{"compound": "Hg3CdSTe3", "space_group": "Pmm2", "system": "Ga at the Cd position (Ga_Cd), substituted fraction x = 1/4", "method": "HSE06 hybrid DFT", "remark": "doubtful: it includes the strain energy of another functional's geometry", "substitutional energy [eV]": 0.78}
{"compound": "Ni2ZrSi3", "space_group": "C2/m", "system": "Zn at the Si position (Zn_Si) (5-fold site), substituted fraction x = 1/24", "method": "DFT-LDA", "remark": "doubtful: it includes the strain energy of another functional's geometry", "substitutional energy [eV]": 2.09}
{"compound": "SnRh2BaAs", "space_group": "I4mm", "system": "Zn at the As position (Zn_As), substituted fraction x = 1/5", "method": "r2SCAN meta-GGA", "substitutional energy [eV]": 1.34}
{"compound": "A-type Y2O3", "space_group": "P-3m1", "system": "Na at the Y position (Na_Y), substituted fraction x = 1/18", "method": "r2SCAN meta-GGA", "substitutional energy [eV]": 9.24}
{"compound": "Pb3O4", "space_group": "P42/mbc", "system": "Ir substituting for Pb (6-fold site), 1 in 12", "method": "r2SCAN meta-GGA", "substitutional energy [eV]": 0.54}
{"compound": "inverse spinel Fe2NiO4", "space_group": "Imma", "system": "Ga at the Ni position (Ga_Ni), substituted fraction x = 1/4", "method": "r2SCAN meta-GGA", "substitutional energy [eV]": -2.14}
{"compound": "V2MoMn", "space_group": "Fm-3m", "system": "Zn substituting for Mn, 1 in 8", "method": "DFT (PBEsol)", "substitutional energy [eV]": 1.03}
{"compound": "VW2MoSi8", "space_group": "P4/mmm", "system": "Sb substituting for Si (next to 5 Si, 4 V and 1 W), 1 in 32", "method": "vdW-DF3-opt1", "substitutional energy [eV]": 1.73}
{"compound": "Hf5Se7Te3", "space_group": "P3m1", "system": "V substituting for Hf (site 5 of 5), 1 in 15", "method": "BEEF-vdW", "remark": "doubtful: it includes the strain energy of another functional's geometry", "substitutional energy [eV]": 1.87}
{"compound": "KBa4Bi3O", "space_group": "Fmmm", "system": "Eu substituting for Ba, 1 in 16", "method": "HSE06 hybrid DFT", "substitutional energy [eV]": 0.14}
{"compound": "Ag2ZnAlTe4", "space_group": "I-4", "system": "In substituting for Al, 1 in 4", "method": "DFT (PBEsol)", "substitutional energy [eV]": 0.29}
{"compound": "Sn3Ge4", "space_group": "P-1", "system": "Si at the Sn position (Si_Sn) (site 3 of 3), substituted fraction x = 1/12", "method": "DFT-LDA", "remark": "doubtful: it includes the strain energy of another functional's geometry", "substitutional energy [eV]": 0.11}
{"compound": "chalcopyrite SnCdAs2", "system": "Co at the Cd position (Co_Cd), substituted fraction x = 1/8", "method": "MACE-MPA-0 (machine-learned potential)", "substitutional energy [eV]": 1.10}
{"compound": "V4CaO10", "space_group": "Pm", "system": "Ti at the vanadium position (Ti_V) (site 2 of 4), substituted fraction x = 1/8", "method": "HSE06 hybrid DFT", "remark": "doubtful: it includes the strain energy of another functional's geometry", "substitutional energy [eV]": -0.65}
{"compound": "ordered In0.5Ga0.5As", "space_group": "Pmm2", "system": "Cd at the In position (Cd_In) (site 1 of 2), substituted fraction x = 1/6", "method": "DFT (PBEsol)", "substitutional energy [eV]": 0.72}
{"compound": "Pb2NaRbAs2", "space_group": "P3m1", "system": "Bi at the Pb position (Bi_Pb) (site 2 of 2), substituted fraction x = 1/8", "method": "HSE06 hybrid DFT", "remark": "doubtful: it includes the strain energy of another functional's geometry", "substitutional energy [eV]": 0.62}
{"compound": "Al3AsSb2", "space_group": "Pm", "system": "Zn substituting for Al (site 4 of 6), 1 in 12", "method": "vdW-DF3-opt1", "remark": "doubtful: it includes the strain energy of another functional's geometry", "substitutional energy [eV]": 0.79}
{"compound": "IrTaSi", "space_group": "Pnma", "system": "Sb at the Si position (Sb_Si), substituted fraction x = 1/8", "method": "vdW-DF3-opt1", "remark": "doubtful: it includes the strain energy of another functional's geometry", "substitutional energy [eV]": 2.78}
{"compound": "HgCdSSe", "space_group": "Pm", "system": "Bi at the Cd position (Bi_Cd) (site 1 of 2), substituted fraction x = 1/8", "method": "DFT-LDA", "remark": "doubtful: it includes the strain energy of another functional's geometry", "substitutional energy [eV]": 1.81}
{"compound": "Bi3Te2S", "space_group": "P-3m1", "system": "Au substituting for Bi (next to 3 S), 1 in 18", "method": "HSE06 hybrid DFT", "remark": "doubtful: it includes the strain energy of another functional's geometry", "substitutional energy [eV]": 1.54}
{"compound": "Al2Sc6CO", "space_group": "Fm-3m", "system": "Si at the Al position (Si_Al), substituted fraction x = 1/8", "method": "r²SCAN+D3(BJ)+SOC", "substitutional energy [eV]": -0.28}
{"compound": "NiUB4", "space_group": "I4/mmm", "system": "P at the B position (P_B) (3-fold site), substituted fraction x = 1/32", "method": "SevenNet-0 (machine-learned potential)", "substitutional energy [eV]": 0.31}
{"compound": "MnSr3N3", "space_group": "Cmcm", "system": "Pt at the Mn position (Pt_Mn), substituted fraction x = 1/4", "method": "HSE06 hybrid DFT", "remark": "doubtful: it includes the strain energy of another functional's geometry", "substitutional energy [eV]": 1.93}
{"compound": "SnPt2Si2", "space_group": "P63/mmc", "system": "Al at the Sn position (Al_Sn), substituted fraction x = 1/8", "method": "BEEF-vdW", "substitutional energy [eV]": -0.67}
{"compound": "B4P2AsSb", "space_group": "Cm", "system": "Ge at the As position (Ge_As), substituted fraction x = 1/4", "method": "HSE06 hybrid DFT", "remark": "doubtful: it includes the strain energy of another functional's geometry", "substitutional energy [eV]": 1.28}
{"compound": "CrRh2Sb", "space_group": "I4/mmm", "system": "Mn substituting for Cr, 1 in 8", "method": "MACE-MPA-0 (machine-learned potential)", "substitutional energy [eV]": -0.48}
{"compound": "Y4AsSe3", "space_group": "I4/mmm", "system": "N at the Se position (N_Se) (site 1 of 2), substituted fraction x = 1/12", "method": "DFT (PBEsol)", "substitutional energy [eV]": 1.04}
{"compound": "Cu4Au8Ba", "space_group": "C2/m", "system": "In at the Au position (In_Au) (14-fold site), substituted fraction x = 1/16", "method": "N12", "remark": "doubtful: it includes the strain energy of another functional's geometry", "substitutional energy [eV]": -0.18}
{"compound": "alpha-As2Te3", "system": "vanadium at the As position (6-fold site), substituted fraction x = 1/12", "method": "r2SCAN meta-GGA", "remark": "doubtful: it includes the strain energy of another functional's geometry", "substitutional energy [eV]": -1.30}
{"compound": "Al2ZnTa", "space_group": "P4/mmm", "system": "Mo at the Ta position (Mo_Ta), substituted fraction x = 1/8", "method": "r2SCAN meta-GGA", "substitutional energy [eV]": 0.37}
{"compound": "CoMn3", "space_group": "P63/mmc", "system": "Fe at the Mn position (Fe_Mn), substituted fraction x = 1/18", "method": "DFT (PBEsol)", "substitutional energy [eV]": 0.00}
{"compound": "L11 PdAg", "space_group": "R-3m", "system": "In substituting for Pd, 1 in 16", "method": "PET-MAD-S 1.6 (machine-learned potential)", "substitutional energy [eV]": -1.26}